First-principles data

Crystal & System & Method & Remark & Charge state with the lowest formation energy at every Fermi level in the In₀.₅Ga₀.₅As gap [e] \\
\hline
vacancy on an O site with H incorporated, near the interface of Al₂O₃ on In₀.₅Ga₀.₅As(001) with As termination & interface 1 (upper In₀.₅Ga₀.₅As(001), As-terminated, against Al₂O₃) + 1.0 Å into a-Al₂O₃ & DFT-r2SCAN & one site in one model; shallow levels aren't counted & 1 \\